Simulation summary

compound & space group & case & theory & remark & result \\
\hline
gas-phase reaction Ru(PF3)5 → Ru(PF3)4 + PF3 & - & - & ωB97M(2)//PBE0-D3(BJ) & the same calculation in ωB97M-V missed its lab check & ΔH$_{rxn}$ at 298 K 190.0 kJ mol⁻¹ \\
amorphous oxide with a metal composition of In:Ga:Zn = 2:1:1 & - & O atom (bonded to 2 In, 1 Ga and 1 Zn at 1.89 to 2.35 Å), undefected host, quenched structure no. 6 & HSE06 on r2SCAN geometries & such values missed their lab check; a learned potential made the glass & nuclear quadrupole coupling constant C_Q of ¹⁷O -3.00 MHz \\
reaction Al(CH3CH(CH2)CH3)2(CH2CHCH2)* → Al(CH3CH(CH2)CH3)2* + CH2CHCH2* on Al/Co-terminated CoAl(110) & - & - & rev-vdW-DF2 & this method missed its lab check; no saddle, as the path falls straight to the products & highest energy on the proposed pathway, relative to the vapor-phase reactant -3.08 eV \\
amorphous InGaZnO4 of low density (5.24 g/cm³) & - & In atom (neighbours O at 2.05, 2.06, 2.12, 2.16 and 2.20 Å; nearest metal Zn at 3.10 Å; 5.12 Å from the defect) at an O vacancy (charge +1; the missing O was bonded to 1 Ga and 2 Zn; nearest metals Ga at 1.5 Å, Zn at 1.8 Å, Zn at 2.1 Å, Zn at 3.4 Å and Ga at 3.6 Å) & HSE06 on r2SCAN geometries & a learned potential made the glass; this form is never the stable one in HSE06 & atomic s spin population ρ$_{s}$ in the PAW sphere 0.003 electrons; p component of the local spin magnetization in the PAW sphere 0.002 electrons; net spin of d character in the atom's projector augmented-wave sphere 0.001 electrons \\
breakdown of CC(C)O already adsorbed on ruthenium (10-15) into CCO* and adsorbed C & - & - & RPBE//rev-vdW-DF2 & - & activation barrier relative to the adsorbed reactant 0.80 eV \\
α-cristobalite SiO$_{2}$(101) surface with 4.9 single silanol groups per nm² & - & band of the Zr-Cl stretch of Cl bonded to Zr (mixed with the skeletal bend at Hf bonded to five O; one mode per cell) at the reacting site after the step Hf-O-H* + ZrCl4 → Hf-O-ZrCl3* + HCl (earlier: HfCl4 binds at O-H and loses Cl as HCl, then H2O replaces the grafted group's Cl with OH, releasing HCl (three times)), slab model with a cell area of 1.6 nm² & r2SCAN+rVV10 & the product may have lower forms; less sure, as it couples to atoms that were held & fraction of the band's vibrational character from the assigned motion 51 % \\
gas-phase reaction AuMe3(C2Me2) → AuMe3 + butyne & - & C2Me2: 2-butyne, butyne: 2-butyne & a collision-limit estimate on ωB97M-V//PBE0-D3(BJ) & not checked against measurements & log10(k∞,max/s⁻¹) at 200 °C 8.9; log10(k∞,max/s⁻¹) at 300 °C 10.5; log10(k∞,max/s⁻¹) at 400 °C 11.6 \\
intermetallic HfAl & Cmcm, No. 63 & substitutional Al on the Hf sublattice paired with a single Hf vacancy & GGA-PBEsol & the same calculation in r2SCAN missed its lab check on diffusion in compounds; its lowest form is Al vacancy plus 2 × Al on Hf's site; a lower path may exist & migration barrier along c 1.80 eV; c-axis diffusion activation energy Q, E$_{f}$ + E$_{m}$, stoichiometric composition at 300 °C 5.55 eV; activation energy for c-axis migration, measured from the lowest-lying metastable configuration on the path 1.65 eV \\
CHC* → CH* + C* on Si-terminated IrSi(011) (b < a < c setting) & - & - & optB88-vdW//rev-vdW-DF2 & the same calculation in rev-vdW-DF2 missed its lab check; the barrier may be too low, as DFT didn't follow the whole path & activation barrier relative to the adsorbed reactant 2.40 eV \\
Ti-site-substituted SrTiO$_{3}$ in the perovskite structure (1 Hf per 4 f.u.) & - & (001) film with in-plane lattice fixed to that of LaNiO$_{3}$, P4 symmetry, a ≤ b in pseudocubic axes, single domain, fixed strain, 0 K & DFT-LDA & the same calculation in r2SCAN+rVV10 missed its lab check; for one orientation of the dopants; the cell is polar, so this may be a frozen ferroelectric's response; r2SCAN+rVV10 missed a lab check of how strain shifts anatase's soft mode; omits the quantum motion that keeps real SrTiO3 non-polar & polarisation response to a 1 MV/cm field normal to the film, in the more polarisable sense 3.57 μC/cm²; stored energy density at an out-of-plane field of 1 MV/cm in the softer direction 1.81 J/cm³ \\
two-atom system of uncharged Sc and Cs in free space & - & lowest state found, referenced to the free atoms & scalar-relativistic CCSD(T) & not checked against measurements & V(r = 0.9 Å) 282.1 eV; V(r = 1 Å) 193.9 eV; V(r = 1.1 Å) 131.9 eV; V(r = 1.2 Å) 90.99 eV; V(r = 1.3 Å) 64.82 eV; V(r = 1.4 Å) 46.45 eV \\
Mo & Im-3m, No. 229 & S bound to a monovacancy, S in 13-fold Mo coordination & r²SCAN & rough, from a coarse k-mesh & defect relaxation volume -3.2 Å3 \\
gas-phase dissociative electron attachment e⁻ + SnMe(NMe2)2 → Sn(NMe2)2⁻ + CH3 & - & - & PBE0-D3(BJ)//ωB97X-D3(BJ) & not checked against measurements & thermodynamic threshold (T = 0 K) 0.49 eV \\
amorphous oxide with a metal composition of In:Ga:Zn = 4:1:1 & - & In atom (bonded to 5 O at 2.09 to 2.16 Å), undefected host, quenched structure no. 1 & HSE06 on r2SCAN geometries & such values missed their lab check, which had only other elements; a learned potential made the glass & ¹¹⁵In quadrupole coupling C_Q (eQV_zz/h) 186 MHz \\
Cu & Fm-3m, No. 225 & substitutional In on the Cu site at the 1/2⟨110⟩ 60° dislocation, b = 1/2⟨110⟩, line direction ⟨110⟩, slip plane (111), defect spacing of 7.6 Å along the line & GGA-PBEsol & - & distance between In and its closest neighboring atom in the bulk 2.58 angstrom; Löwdin charge of In in the bulk -1.48 e \\
amorphous Si3N4 with 4.3 NH2 and 4.3 NH per nm² & - & (ethylcyclopentadienyl)(pyrrolyl)ruthenium adsorbed, 1.16 nm² cell & transition-state theory on rev-vdW-DF2//r2SCAN+rVV10 & not checked against measurements; one patch of a glass that a learned potential made; the slab has a lower form & Arrhenius parameter E$_{a}$ of molecular desorption at 250 °C 0.74 eV; common logarithm of k$_{des}$ in s⁻¹ for the molecularly adsorbed species leaving intact at 150 °C 9.1; common logarithm of k$_{des}$ in s⁻¹ for the molecularly adsorbed species leaving intact at 250 °C 10.8; common logarithm of k$_{des}$ in s⁻¹ for the molecularly adsorbed species leaving intact at 350 °C 11.9; common logarithm of k$_{des}$ in s⁻¹ for the molecularly adsorbed species leaving intact at 450 °C 12.7 \\
amorphous In-Ga-Zn oxide (In:Ga:Zn = 2:1:2) & - & O atom (neighbours Zn at 1.90 Å (which has 4 O), Zn at 2.05 Å (4 O), In at 2.14 Å (6 O); 2.98 Å from the defect) at an O vacancy (charge +2; the missing O was bonded to 1 In, 1 Ga and 1 Zn; nearest metals Zn at 2.3 Å, Ga at 2.7 Å, In at 3.0 Å, In at 3.1 Å and Ga at 3.4 Å), 1 eV broadening, energy scale calibrated to ZnO's measured peak & r2SCAN with half a core hole & not checked against measurements; a learned potential made the glass & O K-edge σ$_{abs}$ at peak 1 of 3 1.08 Mb; peak absorption cross section at the oxygen K edge (2nd peak out of 3) 0.98 Mb; O K-edge absorption cross section at the 3rd of 3 peaks 0.50 Mb \\
gas-phase reaction SiFCl3 → SiFCl2 + Cl & - & - & PBE0-D3(BJ) & - & Si-Cl bond distance to the departing ligand in the reactant complex 2.015 angstrom; total Wiberg-Mayer bond order to the leaving ligand 0.93; relaxed force constant of the dissociating bond 320 N/m; QTAIM charge of the leaving ligand in the reactant -0.74 e; non-ZPE-corrected dissociation energy to fragments in their unrelaxed geometries 464 kJ mol⁻¹ \\
inverse spinel Zn$_{2}$SnO$_{4}$ & P4$_{1}$22, No. 91 & chlorine interstitial defect & r²SCAN & - & Bader charge of the Cl atom in charge state +1 0.18 e; Bader charge of the Cl atom in charge state -1 -0.69 e \\
two-atom system of uncharged Mg and Ni in free space & - & lowest state found, referenced to the free atoms & scalar-relativistic PBE0 & not checked against measurements & V(r = 0.45 Å) 902.0 eV; V(r = 0.5 Å) 662.2 eV; V(r = 0.6 Å) 379.9 eV; V(r = 0.7 Å) 231.0 eV; V(r = 0.8 Å) 141.0 eV; V(r = 0.9 Å) 85.12 eV \\
cubic SrTiO$_{3}$ & - & sodium interstitial defect & DD-RSH-CAM & a lower state may be missing; this method missed its lab check & upper limit of the stable charge-state range 1 e; lowest stable charge state 0.00 e \\
an O vacancy near the interface of nitrided SiO2 on the polar faces of 4H-SiC & - & 3.0 Å into the amorphous SiO2 from interface 1, the Si face, (0001), of 4H-SiC against nitrided SiO2, at a site bonded to 2 Si & TASK & one site in one model; a metastable level in HSE06; a lower state of another sort isn't counted; the same calculation in HSE06 missed its lab check & (+2/+1) charge transition level above the VBM of 4H-SiC 0.91 eV \\
conversion of Al(CH$_{3}$CH(CH$_{2}$)CH$_{3}$)Cl$_{2}$(ad) to Al(CH$_{3}$CH(CH$_{2}$)CH$_{3}$)Cl(ad) + Cl(ad) on the mixed Al/Rh termination of RhAl(110) & - & - & r2SCAN+rVV10//rev-vdW-DF2 & this method puts whole depositions too far uphill & reaction energy E$_{rxn}$, non-interacting separate adsorbates -0.03 eV \\
wurtzite ZnO & P63mc & interstitial H next to interstitial H, charge 0 & r²SCAN & such values missed their lab check, which had only other elements & initial-state E$_{B}$(defective) − E$_{B}$(pristine) for Zn 2p, averaged over 3 atoms 2.1 Å from the defect center 0.18 eV; initial-state E$_{B}$(defective) − E$_{B}$(pristine) for Zn 2p, averaged over 3 atoms 2.6 Å from the defect center 0.12 eV; initial-state E$_{B}$(defective) − E$_{B}$(pristine) for Zn 2p, averaged over 2 atoms 3.9 Å from the defect center -0.04 eV \\